{"formula": "a-InGaZnO4 at a low density of 5.53 g/cm³", "case": "Zn atom (bonded to 3 O; to 4 O without the defect; 2.45 Å from the defect) at an O vacancy (charge 0; the missing O was bonded to 2 Ga and 3 Zn; nearest metals Zn at 1.7 Å, Ga at 1.7 Å, Ga at 2.3 Å, Zn at 2.4 Å and Zn at 2.5 Å)", "xc": "HSE06 on r2SCAN geometries", "remark": "such values missed their lab check; a learned potential made the glass", "⁶⁷Zn NQCC (C_Q) [MHz]": -51.9}